First-principles data

formula	symmetry	functional	result
h-zirconium ruthenium phosphide	P-62m, #189	r2SCAN meta-GGA	unscreened Drude plasma frequency ħω_p 2.91 eV; lowest of the three principal unscreened plasma energies 2.02 eV; lowest plasmon excitation energy 20.88 eV; total solar absorptance of an opaque surface 47 %; luminous transmittance of a 10 nm thick film 18 %; width of the hyperbolic region 0.00 eV
orthorhombic Rb₅NbS₄Cl₂	Amm2, #38	r2SCAN+rVV10	electron effective mass mn* (density of states) 2.1 m0; effective conduction band density of states (300 K) 7.8e+19 cm⁻³; energy separation to the next conduction band 0.01 eV; hole effective mass 3.0 m0; effective hole mass for density of states calculations 4.1 m0; Nv at 300 K 2.1e+20 cm⁻³
trigonal MgHgSe₂	P3m1, #156	r2SCAN + spin-orbit coupling	spin splitting of the valence band 0.00 meV; linear-in-k valence-band spin-splitting parameter 0.06 eV Å; conduction-electron spin splitting 0.00 meV; CB spin-splitting coefficient α 0.31 eV Å
cubic NbW₂Mo	F-43m, #216	r2SCAN meta-GGA	real part of the dielectric function at 633 nm -3.8; ε″(633 nm) 22